Q: What does harmonic transition-state theory on optB88-vdW//rev-vdW-DF2 give for the elementary step SiH(CH₃)₃* → Si(CH₃)₃* + H* on O-covered Ru(0001) with 9.8 preadsorbed O atoms per nm² (supercell area of 1.02 nm²) (remark: the same calculation in rev-vdW-DF2 missed its lab check on clean surfaces' barriers; may be too fast, as any rise to the separated fragments isn't counted)?
A: The log10 k_fwd (s⁻¹) at 200 °C is 8.4, the log10 k_fwd (s⁻¹) at 300 °C is 9.0 and the log10 k_fwd (s⁻¹) at 400 °C is 9.5.

Q: What does rev-vdW-DF2//r2SCAN+rVV10 give for the reaction F(g) → F(surface) on initially clean Au(100) after adsorption of 3.0 F atoms per nm² (1.34 nm² supercell) (remark: r2SCAN+rVV10 missed its lab check)?
A: The coverage-averaged reaction energy, 0 → this coverage is -3.17 eV.

Q: What does rev-vdW-DF2 with HSE06 band edges give for a Li-for-Sb substitution (Li_Sb) in orthorhombic Sb₂Se₃ (Wyckoff position 4c, 6-fold coordinated by Se, mean distance 2.95 Å, elemental reservoirs) (remark: not checked against measurements)?
A: The formation energy ΔEf with the Fermi level at the center of the bandgap is -1.08 eV and the most stable charge state with the Fermi level at midgap is -2 e.

Task: estimate the hybrid DFT (HSE06) result for interstitial nitrogen near the interface between amorphous Al₂O₃ and the underlying amorphous InGaZnO₄ (1.1 Å into the amorphous InGaZnO4 from interface 1, bonded to 1 Ga + 2 O at charge +3, bonded to 1 Al + 1 Ga + 1 O + 1 Zn at charge -1) (remark: one site in one model; the glass itself may hold the carrier; a lower electronic state wasn't relaxed; not converged with the cell's size; this method missed its lab check).
Answer: Fermi level above the amorphous InGaZnO₄ VBM at which charge states +3 and +1 have equal formation energy 2.02 eV, depth of the (+3/+1) defect level below the conduction band edge of amorphous InGaZnO₄ 0.60 eV, Fermi level above the amorphous Al₂O₃ VBM at which charge states +3 and +1 have equal formation energy 1.62 eV and depth of the (+3/+1) defect level below the conduction band edge of amorphous Al₂O₃ 3.81 eV

Task: estimate the RPBE on rescaled r2SCAN geometries result for an additional F atom in a-Mo₂C (in equilibrium with ideal F₂(g), most favorable site 50% filled, mean across cells) (remark: not checked against measurements; a site's energy may be too low, if the glass itself settled; a most stable site has a host atom moved to another place, and a lower one may have been missed; a learned potential made the glass).
Answer: base-10 logarithm of the gas pressure in bar at 25 °C -33.8, base-10 logarithm of the gas pressure in bar at 100 °C -25.3 and base-10 logarithm of the gas pressure in bar at 400 °C -10.2

Task: estimate the RPBE result for diffusion of the Si vacancy along the Σ3 (112)[1-10] symmetric tilt grain boundary in fluorite CoSi2 (remark: not checked against measurements).
Answer: segregation energy relative to the same defect in bulk CoSi₂ (negative = favourable) -0.64 eV

Task: estimate the optB88-vdW//rev-vdW-DF2 result for the reaction Cu(acac)2(g) + 1/2 (CH3)2NNH2(g) → Cu(s) + 4/3 Hacac(g) + 2/3 CH3CCH(g) + 2/3 CH2CO(g) + 1/2 CH2NH(g) + 1/2 HCN(g) + 2/3 H2O(g) (Hacac: acetylacetone (enol), acac: acetylacetonate) (remark: this method missed its lab check, putting depositions too far uphill).
Answer: electronic energy change of the reaction, ΔE 2.18 eV, reaction free energy at 200 °C with each gas at 1 bar -0.35 eV, reaction free energy at 300 °C with each gas at 1 bar -0.82 eV and reaction free energy at 400 °C with each gas at 1 bar -1.29 eV

Task: estimate the harmonic transition-state theory on RPBE//rev-vdW-DF2 result for the reaction AlH(CH3)2* → Al(CH3)2* + H* on Al/Ni-terminated NiAl(110) precovered with 3.0 (EtCp) per nm² (1.64 nm² cell) (remark: the layer rearranges into a higher form than its reference, and a lower one may exist).
Answer: log10 k_fwd (s⁻¹) at 200 °C 12.1, log10 k_fwd (s⁻¹) at 300 °C 12.3, log10 k_fwd (s⁻¹) at 400 °C 12.5 and lg(k_rev/s⁻¹) at 300 °C, site-normalised, unit coverages 11.4

Q: What does rev-vdW-DF2 give for a 3-atom Re cluster on bare wurtzite ZnO(10-10) (lowest form found, unreacted with the surface) (remark: the same calculation in r2SCAN+rVV10 missed its lab check; rests on an intact structure that is metastable against reacting with the surface)?
A: The per-atom dissociation energy of the supported cluster into isolated adatoms is 2.69 eV, the dissociation energy for loss of one atom as an isolated adatom is 3.51 eV, the energy per atom above the bulk-metal reference is 3.51 eV and the E_bind per atom, free-atom reference (positive = stable) is 4.57 eV.

Task: estimate the DFT (r2SCAN) result for an O atom (bonded to 3 Ga; 3.07 Å from the defect) at an O vacancy (charge +2; the missing O was bonded to 3 Ga; nearest metals Ga at 2.2 Å, Ga at 2.2 Å, Ga at 2.8 Å, Ga at 2.9 Å and Ga at 3.5 Å) in amorphous In-Ga oxide (In:Ga = 1:1) (remark: not checked against measurements; a learned potential made the glass; without the cell's charged background, about 0.2 eV higher per unit of positive charge; with the core hole its sign may differ).
Answer: initial-state O 1s binding energy relative to the average for oxygen in the defect-free film 0.39 eV and O 1s binding energy shift without final-state effects, relative to the same atom in the absence of the defect 0.05 eV

Q: What does DFT (r2SCAN) give for a C–Cu defect pair (C_Si–Cuᵢ) in alpha-quartz SiO₂ (charge 0, C1 symmetry, local vibrational mode: the 2nd highest of 3, mainly a stretch of O-C) (remark: its lab check passed, but had no case like this)?
A: The ¹²C→¹³C isotope shift of the harmonic frequency for the defect's C atom is -26.6 1/cm and the harmonic isotopic shift on replacing ¹⁶O with ¹⁸O at a site 1.29 Å from the defect's C is -33.3 1/cm.

Q: What does r2SCAN ΔSCF on r2SCAN+rVV10 geometries give for an F atom (bonded to 3 La of the surface; F-surface La 2.36 to 2.98 Å) of reacted XeF2 (split into Xe (on La) and 2 × F (on La)) on clean h-La₂O₃(0001) surface (surface coverage 0.83 nm⁻²) (remark: not checked against measurements; other products may be lower; a little less sure, as it converged slowly)?
A: The EB(F 1s) − EB(F 1s, F bonded to Xe in XeF₂ gas) is -3.14 eV and the screening contribution to the F 1s binding energy shift with respect to F bound to Xe in gaseous XeF₂ is -1.10 eV.

Task: estimate the DFT (PBEsol) result for HfB₂ (P6/mmm) (AlB₂-type crystal, [0001] tensile test, cell otherwise free to relax).
Answer: true tensile stress at 1% strain 4.16 GPa, true tensile stress at 2.5% strain 10.1 GPa, true tensile stress at 5% strain 19.3 GPa, true tensile stress at 7.5% strain 27.3 GPa, true tensile stress at 10% strain 34.3 GPa and true tensile stress at 12.5% strain 40.3 GPa

Q: What does r2SCAN on HSE06 geometries give for a Hf–Zr defect pair (Hf_Al–Zr_Al) in 2H-AlN (charge +1, spin 1/2, about C1 symmetry, nucleus: Zr with 4 N at 2.04 to 2.10 Å, part of the defect and with the most spin) (remark: hardly checked against measurements for such a metal; the orbital term is left out, and may be large; the isotropic part lacks core polarization; in a test radical the isotropic part was over 25% off the all-electron value)?
A: The ⁹¹Zr anisotropic hyperfine coupling constant b (A∥ = a + 2b) is -27.0 MHz.

Q: What does ωB97M-V/SMD//B3LYP-D4 give for the second intermediate in the aqueous cleavage of the Si-Si bond of SiF3-SiF3 (a cluster model of silicon) by OH⁻ (3 further explicit waters, etchant at 1 mol/L, associative path; at this point: with the bond broken and a new group on the center)?
A: The IAO partial charge of the central Si is 2.11 e, the partial charge on the leaving silicon from intrinsic atomic orbital analysis is 0.95 e and the new-bond Si–O Wiberg index is 0.86.

Task: estimate the rev-vdW-DF2 on r2SCAN+rVV10 geometries result for the reaction Si-O + HBr → Si-Br + H-O of one molecule with one Si-O bond in H-containing amorphous SiOCN (11 at.% H, simulated as Si₄₀O₄₀N₁₈C₁₀H₁₄) (single 1.63 Å bond picked for low TS energy, attacked Si 4-fold coordinated by O, leaving O 2-fold coordinated by Si, bond angle at that O 144°) (remark: barely checked against measurements; the glass is a bond-switching model; probably about 0.2 eV too low, to judge by coupled cluster on molecules).
Answer: ΔE‡ (relative to the separated gas molecule and glass) 0.33 eV and ETS − E(lowest state of the molecule beside the bond) 0.93 eV

Q: What does r2SCAN+rVV10 on rev-vdW-DF2 geometries give for an ordered monolayer of the alkyne C8H6 (Ge-H* + R-C≡CH → Ge-CH=CHR*, R = phenyl) on H–Ge(111) (one H on each surface Ge) (remark: not checked against measurements; a small difference, which magnifies errors)?
A: The differential reaction energy per molecule from 3.61 to 4.81 molecules/nm² (negative = favorable) is -2.3 eV.

Q: What does ωB97M-V/C-PCM//B3LYP-D4 give for the Si–F bond-breaking reaction in the aqueous acid hydrolysis of Si(OH)₃-F by H₃O⁺ (explicit solvation by 4 further H2O, 1 mol dm⁻³ etchant, by an associative mechanism) (remark: this method missed its lab check; probably too high, as the hydronium must stay beside the bond)?
A: The Gibbs free energy of association of the separated reactants into the reactant complex at 25 °C is 26.3 kJ/mol, the first transition-state free energy referenced to the reactants at infinite separation (silicon–oxygen bond formation, 25 °C) is 49.9 kJ/mol, the ΔG of the adduct intermediate with respect to the separate reactants at 25 °C is 49.5 kJ/mol, the Gibbs energy change from the separated reactants to transition state 2 (Si–F bond scission accompanied by 3 hydrogen transfers) at 25 °C is 104.0 kJ/mol and the Gibbs energy ΔG of the post-reactive complex relative to the reactants at infinite separation (25 °C) is 59.9 kJ/mol.

Task: estimate the HSE06 ΔSCF on r2SCAN+rVV10 geometries result for a surface F atom (bonded to Hf, and to Hf of the adsorbate; 1.9 Å below the adsorbate-free surface's top heavy atom) beside intact adsorbed HfCp(NMe2)3 on a-HfO₂ (6.7 F/nm²) (surface coverage 0.84 nm⁻²) (remark: its lab check passed, but had no case like this; one small patch, and a learned potential made the glass; the surface is metastable, as it has a lower form).
Answer: F 1s core-level binding energy (CLBE, from the surface's pre-adsorption vacuum level, aligned to one measured peak) 691.27 eV

Task: estimate the HISS result for a vacancy–vacancy defect pair (v_O–v_Zr) in ordered Hf₀.₅Zr₀.₅O₂ (Pc) (O site, CN = 2 Hf + 2 Zr, ⟨d⟩ = 2.19 Å, M = 0 μB (q = +2) and 1 μB (q = +1), metastable geometry for q = +1) (remark: this method missed its lab check).
Answer: double donor level (2+/+) above Ev 1.96 eV and double donor level (2+/+) below Ec 4.54 eV

Q: What does RPBE//rev-vdW-DF2 give for the reaction CH3OH* → CH3O* + H* on Ir(111) precovered with 2.9 CH2CHCH2 per nm² (1.03 nm² cell) (remark: not checked against measurements)?
A: The ΔE_rxn (species adsorbed separately) is 0.56 eV.

Task: estimate the ωB97M-V/C-PCM//B3LYP-D4 result for the aqueous cleavage of the Si-Ge bond of Si(GeH3)(OH)2-GeH3 (a cluster model of SiGe) by HF (1 further explicit water, etchant at 1 mol/L, associative path) (remark: this method missed its lab check).
Answer: Gibbs free energy of association of the separated reactants into the reactant complex at 25 °C 23.1 kJ/mol, Gibbs free energy of the first transition state (Si-F bond formation and 2 H transfers) relative to the separated reactants at 25 °C 83.2 kJ/mol, ΔG of the adduct intermediate with respect to the separate reactants at 25 °C 55.0 kJ/mol, Gibbs free energy of TS2 (Si–Ge bond cleavage with H transfer) relative to the separated reactants at 25 °C 85.1 kJ/mol and Gibbs energy ΔG of the post-reactive complex relative to the reactants at infinite separation (25 °C) -97.8 kJ/mol

Task: estimate the HSE06 ΔSCF on r2SCAN+rVV10 geometries result for a surface Al atom (bonded to 3 O and H; 0.3 Å above the adsorbate-free surface's top heavy atom) beside intact adsorbed BH3 on Al₂O₃(0001) (α phase, clean surface) (surface coverage 0.73 nm⁻²) (remark: its lab check passed, but had no case like this; its calibration, in a metal, may not carry over).
Answer: Al 2p3/2 core-level binding energy (CLBE, from the surface's pre-adsorption vacuum level, aligned to one measured peak) 78.90 eV

Q: What does DD-r2SCAN give for C on Si's site next to Ge on Si's site in beta-Si3N4 (P63/m) (net spin 0 μB at charge 0 and 1 μB at charge -1, in a metastable form at charge 0)?
A: The acceptor level (0/-) above Ev is 4.44 eV and the acceptor level (0/-) below Ec is 2.51 eV.